wz-AlN:Zn,Ti with 8.33% Zn and 8.33% Ti as percentages of all cation sites, (0001) film at 0% biaxial strain, one quasi-random Al40Zn4Ti4N48 cell by r2SCAN (remark: not checked against measurements) → longitudinal acoustic velocity along c (open circuit) 10.02 km/s
w-Al0.83Sc0.17N with mutually compensating cation and nitrogen vacancies (4.17% and 4.17% of the respective sublattices), stress-free, one quasi-random Al38Sc8N46 cell by LDA → longitudinal acoustic velocity along c (open circuit) 8.62 km/s
wz-AlN:Ca,Hf with 8.33% Ca and 8.33% Hf as percentages of all cation sites, (0001) film at +2% biaxial strain, one quasi-random Al40Ca4Hf4N48 cell by PBEsol (remark: not checked against measurements) → longitudinal acoustic velocity along c (open circuit) 8.24 km/s
wurtzite AlN with Zn on 25% of the cation sites and Ge on 25% of the cation sites, stress-free, one quasi-random Al24Zn12Ge12N48 cell by PBEsol → longitudinal acoustic velocity along c (open circuit) 8.83 km/s
wurtzite ZnO with Na on 4.17% of the cation sites and Sc on 4.17% of the cation sites, stress-free, one quasi-random Zn44Na2Sc2O48 cell by r2SCAN+rVV10 (remark: not checked against measurements) → longitudinal acoustic velocity along c (open circuit) 6.29 km/s
Cd-substituted wurtzite ZnO (8.33% cation-site substitution), stress-free, one quasi-random Zn44Cd4O48 cell by LDA (remark: not checked against measurements) → longitudinal acoustic velocity along c (open circuit) 6.34 km/s
Mg-substituted wurtzite BeO (50% cation-site substitution), stress-free, one quasi-random Be24Mg24O48 cell by r2SCAN (remark: not checked against measurements) → longitudinal acoustic velocity along c (open circuit) 9.07 km/s
wurtzite AlN with Li on 12.5% of the cation sites and Si on 25% of the cation sites, stress-free, one quasi-random Al30Si12Li6N48 cell by PBEsol → longitudinal acoustic velocity along c (open circuit) 10.52 km/s
wz-AlN:Mg,Ti with 8.33% Mg and 8.33% Ti as percentages of all cation sites, (0001) film at -1% biaxial strain, one quasi-random Al40Mg4Ti4N48 cell by PBEsol (remark: not checked against measurements) → longitudinal acoustic velocity along c (open circuit) 10.13 km/s
Mg-substituted wurtzite ZnO (16.7% cation-site substitution), (0001) film at +1% biaxial strain, one quasi-random Zn40Mg8O48 cell by LDA (remark: not checked against measurements) → longitudinal acoustic velocity along c (open circuit) 6.51 km/s
wurtzite GaN with B on 16.7% of the cation sites, (0001) film at -2% biaxial strain, one quasi-random Ga40B8N48 cell by r2SCAN (remark: not checked against measurements) → longitudinal acoustic velocity along c (open circuit) 8.49 km/s
wz-AlN:Zn,Si with 25% Zn and 25% Si as percentages of all cation sites, stress-free, one quasi-random Al24Zn12Si12N48 cell by r2SCAN+rVV10 → longitudinal acoustic velocity along c (open circuit) 10.06 km/s
wurtzite Al0.75Sc0.25N with 12.5% Be on the cation sublattice compensated by V_N on 4.17% of N sites, stress-free, one quasi-random Al30Sc12Be6N46 cell by HSE06 → longitudinal acoustic velocity along c (open circuit) 6.15 km/s
wz-AlN:Mg,Ta with 16.7% Mg and 8.33% Ta as percentages of all cation sites, (0001) film at +2% biaxial strain, one quasi-random Al36Mg8Ta4N48 cell by r2SCAN (remark: not checked against measurements) → longitudinal acoustic velocity along c (open circuit) 8.48 km/s
wz-GaN:Mg,Nb with 16.7% Mg and 8.33% Nb as percentages of all cation sites, stress-free, one quasi-random Ga36Mg8Nb4N48 cell by HSE06 (remark: not checked against measurements) → longitudinal acoustic velocity along c (open circuit) 7.63 km/s
wurtzite GaN with In on 16.7% of the cation sites, (0001) film at 0% biaxial strain, one quasi-random Ga40In8N48 cell by r2SCAN+rVV10 (remark: not checked against measurements) → longitudinal acoustic velocity along c (open circuit) 7.64 km/s
Sc-substituted wurtzite AlN (33.3% cation-site substitution), (0001) film at 0% biaxial strain, one quasi-random Al32Sc16N48 cell by r2SCAN+rVV10 (remark: not checked against measurements) → longitudinal acoustic velocity along c (open circuit) 8.83 km/s
wurtzite Al0.67Sc0.33N with Ga on 8.33% of the cation sites, (0001) film at +3% biaxial strain, one quasi-random Al28Sc16Ga4N48 cell by PBEsol (remark: not checked against measurements) → longitudinal acoustic velocity along c (open circuit) 7.80 km/s
Y-substituted wurtzite GaN (16.7% cation-site substitution), (0001) film at -2% biaxial strain, one quasi-random Ga40Y8N48 cell by PBEsol (remark: not checked against measurements) → longitudinal acoustic velocity along c (open circuit) 7.18 km/s
Y-substituted wurtzite Al0.75Sc0.25N (8.33% cation-site substitution), (0001) film at -2% biaxial strain, one quasi-random Al32Sc12Y4N48 cell by LDA (remark: not checked against measurements) → longitudinal acoustic velocity along c (open circuit) 8.76 km/s
La-substituted wurtzite GaN (33.3% cation-site substitution), (0001) film at 0% biaxial strain, one quasi-random Ga32La16N48 cell by r2SCAN+rVV10 (remark: not checked against measurements) → longitudinal acoustic velocity along c (open circuit) 5.88 km/s
wz-GaN:Sr,Hf with 4.17% Sr and 4.17% Hf as percentages of all cation sites, stress-free, one quasi-random Ga44Sr2Hf2N48 cell by r2SCAN+rVV10 (remark: not checked against measurements) → longitudinal acoustic velocity along c (open circuit) 7.44 km/s
B-substituted wurtzite AlN (8.33% cation-site substitution), (0001) film at +2% biaxial strain, one quasi-random Al44B4N48 cell by r2SCAN+rVV10 (remark: not checked against measurements) → longitudinal acoustic velocity along c (open circuit) 10.84 km/s
wz-GaN:Mg,Zr with 4.17% Mg and 4.17% Zr as percentages of all cation sites, stress-free, one quasi-random Ga44Mg2Zr2N48 cell by PBEsol (remark: not checked against measurements) → longitudinal acoustic velocity along c (open circuit) 7.68 km/s
wz-AlN:In,Lu with 8.33% In and 8.33% Lu as percentages of all cation sites, stress-free, one quasi-random Al40In4Lu4N48 cell by r2SCAN → longitudinal acoustic velocity along c (open circuit) 8.88 km/s
wurtzite GaN with Zn on 8.33% of the cation sites and Zr on 8.33% of the cation sites, (0001) film at -2% biaxial strain, one quasi-random Ga40Zn4Zr4N48 cell by LDA (remark: not checked against measurements) → longitudinal acoustic velocity along c (open circuit) 7.80 km/s
wz-GaN:Li,Hf with 4.17% Li and 8.33% Hf as percentages of all cation sites, stress-free, one quasi-random Ga42Hf4Li2N48 cell by r2SCAN (remark: not checked against measurements) → longitudinal acoustic velocity along c (open circuit) 7.30 km/s
Sc-substituted wurtzite GaN (8.33% cation-site substitution), (0001) film at +3% biaxial strain, one quasi-random Ga44Sc4N48 cell by PBEsol (remark: not checked against measurements) → longitudinal acoustic velocity along c (open circuit) 7.26 km/s
B-substituted wurtzite Al0.67Sc0.33N (16.7% cation-site substitution), (0001) film at +3% biaxial strain, one quasi-random Al24Sc16B8N48 cell by r2SCAN+rVV10 (remark: not checked against measurements) → longitudinal acoustic velocity along c (open circuit) 8.14 km/s
wz-AlN:Zn,Ti with 16.7% Zn and 16.7% Ti as percentages of all cation sites, (0001) film at -1% biaxial strain, one quasi-random Al32Zn8Ti8N48 cell by r2SCAN+rVV10 (remark: not checked against measurements) → longitudinal acoustic velocity along c (open circuit) 9.35 km/s
Gd-substituted wurtzite AlN (16.7% cation-site substitution), (0001) film at +3% biaxial strain, one quasi-random Al40Gd8N48 cell by r2SCAN+rVV10 (remark: not checked against measurements) → longitudinal acoustic velocity along c (open circuit) 8.23 km/s
wz-GaN:Zn,Hf with 4.17% Zn and 4.17% Hf as percentages of all cation sites, stress-free, one quasi-random Ga44Zn2Hf2N48 cell by r2SCAN+rVV10 (remark: not checked against measurements) → longitudinal acoustic velocity along c (open circuit) 7.73 km/s